DFT results

crystal	case	theory	F_restoring on H at t = 2.26 fs [eV/Å]	F_restoring on H at t = 5.26 fs [eV/Å]	F_restoring on H at t = 9.74 fs [eV/Å]	F_restoring on H at t = 16.1 fs [eV/Å]
dimerized Si₀.₅Ge₀.₅(100) (2×1) precovered with one H per dimer atom and loaded with an additional 0.8 HCl per nm²	recoil ejection of H from the surface, PKA: H with 1 H–Ge bond to the surface, depth from topmost atom: 0.41 Å, E_PKA = 3.327 eV, direction: outward normal, cell: 1.22 nm², temperature: 0 K, one trajectory	r2SCAN molecular dynamics	2.68	2.18	0.70	0.28